First-principles data

Compound, Symmetry, Case, Method, Remark, QTAIM charge of the Ar atom with the defect in the -2 charge state [e]
HfZrO4, Cmmm, interstitial Ar, r2SCAN meta-GGA, this charge state isn't settled, -0.13